At the LAK on r²SCAN geometries level, an O atom (bonded to 1 In and 2 Ga; 3.48 Å from the defect) at interstitial H (charge +1; as a hydroxyl; nearest metals Zn at 2.4 Å, In at 2.6 Å, Zn at 2.8 Å, Ga at 3.2 Å and Ga at 3.4 Å) in amorphous indium gallium zinc oxide with an atomic ratio of In:Ga:Zn = 3:2:1 (remark: such values missed their lab check; a learned potential made the glass) shows a NQCC C_Q for ¹⁷O of 5.83 MHz.
At the HSE06 on r²SCAN geometries level, an O atom (bonded to 3 In and 1 Ga; 2.60 Å from the defect) at an O vacancy (charge 0; the missing O was bonded to 2 In and 1 Ga; nearest metals In at 1.9 Å, In at 2.1 Å, Ga at 2.2 Å, In at 3.6 Å and In at 3.6 Å) in amorphous In-Ga oxide (In:Ga = 2:1) (remark: such values missed their lab check; a learned potential made the glass; it may ionize in a larger cell) shows a NQCC C_Q for ¹⁷O of -3.38 MHz.
According to r²SCAN, an O atom (neighbours Zn at 1.89 Å (which has 4 O), Zn at 1.95 Å (4 O), Zn at 1.97 Å (4 O), Zn at 2.07 Å (4 O); 3.86 Å from the defect) at an O vacancy (charge 0; the missing O was bonded to 2 In and 2 Zn; nearest metals In at 1.5 Å, Zn at 2.0 Å, In at 2.5 Å, Zn at 2.5 Å and Zn at 3.3 Å) in amorphous In-Zn-O with In:Zn = 1:5 (remark: such values missed their lab check; a learned potential made the glass; includes a lasting rearrangement of the glass) has a NQCC C_Q for ¹⁷O of 1.37 MHz and an EFG tensor asymmetry of 0.72.
At the HSE06 on r²SCAN geometries level, an O atom (neighbours Zn at 1.92 Å (which has 4 O), Zn at 1.96 Å (3 O), Zn at 1.98 Å (3 O), In at 2.20 Å (5 O); 2.82 Å from the defect) at an O vacancy holding two H (charge 0; as two H on metals; the missing O was bonded to 1 Ga and 2 Zn; nearest metals Ga at 1.9 Å, Zn at 1.9 Å, Zn at 2.1 Å, Zn at 3.1 Å and Ga at 3.3 Å) in amorphous In-Ga-Zn oxide (In:Ga:Zn = 1:1:2) (remark: such values missed their lab check; a learned potential made the glass) shows a NQCC C_Q for ¹⁷O of -2.87 MHz and an EFG tensor asymmetry of 0.52.
At the HSE06 on r²SCAN geometries level, an O atom (bonded to 1 In, 1 Ga and 2 Zn; 4.00 Å from the defect) at an O vacancy (charge +2; the missing O was bonded to 2 In and 1 Ga; nearest metals Ga at 1.8 Å, In at 2.0 Å, In at 2.5 Å, In at 3.4 Å and Zn at 3.5 Å) in amorphous indium gallium zinc oxide with an atomic ratio of In:Ga:Zn = 3:1:1 (remark: such values missed their lab check; a learned potential made the glass; includes a lasting rearrangement of the glass) shows a NQCC C_Q for ¹⁷O of -2.87 MHz.
According to LAK on r²SCAN geometries, an O atom (bonded to 2 Ga and 2 Zn; 2.84 Å from the defect) at an O vacancy holding two H (charge 0; as two H on metals; the missing O was bonded to 2 Ga and 1 Zn; nearest metals Zn at 1.7 Å, Ga at 2.3 Å, Ga at 2.3 Å, Zn at 3.4 Å and Ga at 3.4 Å) in amorphous Ga-Zn-O with Ga:Zn = 1:2 (remark: such values missed their lab check; a learned potential made the glass) has a NQCC C_Q for ¹⁷O of 2.30 MHz.
At the r²SCAN level, an O atom (bonded to 3 In and 1 Zn; 3.17 Å from the defect) at an O vacancy holding one H (charge +1; as H on metal; the missing O was bonded to 3 In and 1 Zn; nearest metals In at 2.0 Å, Zn at 2.3 Å, In at 2.4 Å, In at 2.5 Å and Zn at 2.8 Å) in amorphous indium gallium zinc oxide with an atomic ratio of In:Ga:Zn = 2:1:3 (remark: such values missed their lab check; a learned potential made the glass) shows a NQCC C_Q for ¹⁷O of 2.63 MHz and an EFG tensor asymmetry of 0.34.
At the r²SCAN level, an O atom (bonded to 1 In, 1 Ga and 1 Zn; 2.59 Å from the defect) at an O vacancy holding one H (charge -1; as H on metal; the missing O was bonded to 1 Ga and 2 Zn; nearest metals Zn at 1.2 Å, Zn at 1.8 Å, Ga at 1.9 Å, Zn at 3.3 Å and Ga at 3.8 Å) in amorphous InGaZnO4 of low density (5.53 g/cm³) (remark: such values missed their lab check; a learned potential made the glass; it may ionize in a larger cell; metals trap two of the electrons, and in HSE06 such forms are almost never as stable as charge +1) shows a NQCC C_Q for ¹⁷O of 4.78 MHz and an EFG tensor asymmetry of 0.48.